Computed values

Crystal, Space group, Case, Theory, Remark, Result
In2AlAs3, I-4m2, "neutral Al interstitial, 30-atom cell", DFT (r2SCAN), doubtful, total spin moment m_s of the cell 0.491 μ_B; maximum atom-resolved spin moment 0.023 μ_B
rhombohedral B₄C, R3̄m, "point defect Vac_B× (next to 5 B and 1 C), calculated in a cell of 60 atoms", DFT (r2SCAN), -, total spin moment m_s of the cell 1 μ_B; maximum atom-resolved spin moment 0.094 μ_B
trigonal ordered Ga₁.₅Al₀.₅NP, P3m1, "point defect Pb_Al, 1 in every 4 substituted", hybrid DFT (HSE06), -, total spin moment m_s of the cell 1 μ_B; maximum atom-resolved spin moment 0.151 μ_B
zinc-blende GaAs, F-43m, "neutral As interstitial, 32-atom cell", DFT-PBEsol, doubtful, total spin moment m_s of the cell 0.903 μ_B
ZrO2, P42/nmc, "Ta substituting for Zr, 25% Ta", DFT (LDA), "doubtful: the moment doesn't fit the electron count, so bands are partly filled on this k-mesh", total spin moment m_s of the cell 0.782 μ_B; maximum atom-resolved spin moment 0.352 μ_B
MnHfO3, R3c, "neutral Hf-on-Mn antisite, 40-atom cell", DFT (LDA), "doubtful: the moment doesn't fit the electron count, so bands are partly filled on this k-mesh", total spin moment m_s of the cell 3.484 μ_B; maximum atom-resolved spin moment 3.678 μ_B
monoclinic ordered Ge₀.₅Si₀.₅O₂, C2, "point defect Al_Si, 1 in every 6 substituted", PBE+D3, -, total spin moment m_s of the cell 0.999 μ_B; maximum atom-resolved spin moment 0.183 μ_B
trigonal ordered Mg₂Ge₀.₅Sn₀.₅O₄, P3m1, "point defect Ag_Mg (site 2 of 2), 1 in every 8 substituted", PBEsol+D3(BJ), -, total spin moment m_s of the cell 1 μ_B; maximum atom-resolved spin moment 0.445 μ_B
cubic TaKO₃, Pm3̄m, "point defect N_O, 16.7% N doping", DFT (r2SCAN), -, total spin moment m_s of the cell 1 μ_B; maximum atom-resolved spin moment 0.654 μ_B
Bi2Se3, Pnma, "Cr substituting for Bi (site 1 of 2), 12.5% Cr", PBE+D3(BJ), -, total spin moment m_s of the cell 3 μ_B; maximum atom-resolved spin moment 3.049 μ_B
orthorhombic TaCrO₄, Cmmm, "point defect Ru_Ta, 1 in every 4 substituted", PW91, doubtful, total spin moment m_s of the cell 9 μ_B; maximum atom-resolved spin moment 2.484 μ_B
rock-salt CdS, Fm-3m, "neutral Li interstitial, 32-atom cell", BLYP, doubtful, total spin moment m_s of the cell 0.017 μ_B; maximum atom-resolved spin moment 0.001 μ_B